tetragonal scheelite BiO4V; r2SCAN+D3; unit cell dimension a 5.108 angstrom; c lattice constant 11.567 angstrom [measured: a = 5.147, c = 11.722 Å (tetragonal scheelite type)]